Computed values

[HSE06 hybrid DFT] regular O atom near the interface of SiO2 on Si0.75Ge0.25(001) strained to Si, 0.5 Å into the amorphous SiO2 from interface 2, total charge +1, reaction: H in a bond of the channel → H on the interface's O (remark: one path at one site in one model; an end point may not be fully relaxed; more than one step, with one saddle converged; the reactants have a lower arrangement; not checked against measurements): activation energy of the forward reaction = 1.29 eV